DFT results

According to LAK ΔSCF on r²SCAN geometries, an O atom (neighbours Ga at 1.84 Å (which has 4 O), Zn at 2.00 Å (4 O), In at 2.11 Å (5 O)) in amorphous phase of InGaZnO4 (270 K/ps quench) (defect-free, quenched sample 1) (remark: not checked against measurements; a learned potential made the glass) has an O 1s XPS binding energy shift vs. the mean over O atoms in the defect-free film of -0.40 eV.